First-principles data

Crystal	Space group	Method	Result
LuCoSn	Pnma	r²SCAN	mean combined spin moment of each Co atom and the polarization it induces 1.21 μ_B
PdIrTe3	Cmc21	r²SCAN	elastic constant C$_{44}$ 37.0 GPa; elastic constant C$_{55}$ 42.9 GPa; elastic constant C$_{66}$ 34.3 GPa
K$_{3}$FeS$_{3}$	P2$_{1}$/c	r²SCAN+rVV10	elastic constant C$_{46}$ -2.3 GPa
Sr$_{2}$Zn$_{4}$In$_{3}$Ge	P$\bar{4}$m2	r²SCAN	unscreened plasma frequency 5.04 eV; Fermi velocity v$_{F}$ (rms) 8.05 ×10⁵ m/s; bulk resistivity × electron mean free path 16.3 ×10⁻¹⁶ Ω m²; minimum unscreened plasma frequency 3.53 eV; ħω_p (max) 5.64 eV; resistivity–mean free path product along the best axis 13.1 ×10⁻¹⁶ Ω m²
CrP$_{2}$O$_{6}$	C2/c	r²SCAN+U	dE_g/dP -13.4 meV/GPa; theoretical V(dE_g/dV) 0.99 eV; theoretical dE_g^dir/d ln V 1.00 eV; slope of ln(magnetic moment) vs. ln(volume) 0.07; modulus of hydrostatic compression 73.6 GPa
K$_{2}$Ag$_{2}$GeS$_{4}$	Fddd	r²SCAN	B$_{0}$ 25 GPa
SrUHfS$_{6}$	P$\bar{3}$1c	r²SCAN+rVV10	occupation n_6d per U atom 2.9; occupation n_5f per U atom 2.8; occupied U 5f band centre relative to the VBM -1.00 eV; occupation n_5d per Hf atom 2.6; occupation n_3p per S atom 4.6; occupied S 3p band centre relative to the VBM -1.70 eV
C$_{8}$H$_{17}$BrN$_{2}$	P2$_{1}$	r²SCAN+rVV10	modulus of hydrostatic compression 12.9 GPa
HfMnPt$_{2}$	P4/mmm	r²SCAN	ΔE$_{f}$ -0.90 eV per atom
MgZr$_{4}$S$_{8}$	C2/m	r²SCAN	EFG V$_{zz}$ (Mg) -0.62 ×10²¹ V/m²; quadrupole asymmetry parameter for magnesium 0.01; absolute value of eQV_zz/h at the magnesium nucleus 2.97 MHz; highest pure quadrupole resonance frequency of magnesium 0.892 MHz
BaRh$_{4}$Sb$_{12}$	Im$\bar{3}$	r²SCAN+rVV10	avg. Bader vol. (Ba) 25.4 Å3; avg. Bader vol. (Rh) 19.7 Å3; avg. Bader vol. (Sb) 25.7 Å3
BiZrO$_{4}$	Cmmm	r²SCAN	elastic constant C$_{44}$ 88.0 GPa; elastic constant C$_{55}$ 64.8 GPa; elastic constant C$_{66}$ 25.0 GPa
Cs$_{6}$OS$_{2}$	P2$_{1}$/c	HSE06	theoretical smallest direct gap 2.94 eV; theoretical E$_{g}$ (with SOC) 2.93 eV
ScMgGa4	Immm	r²SCAN	average QTAIM charge of Sc 1.43 e; average QTAIM charge of Mg 1.56 e; average QTAIM charge of Ga -0.75 e
PdAu$_{2}$Zn$_{6}$	C2/m	r²SCAN	EFG V$_{zz}$ (Pd) -3.31 ×10²¹ V/m²; quadrupole asymmetry parameter for palladium 0.06; absolute value of eQV_zz/h at the palladium nucleus 52.8 MHz; highest pure quadrupole resonance frequency of palladium 15.8 MHz
MgInF$_{3}$	Pm$\bar{3}$m	r²SCAN	B$_{0}$ 78 GPa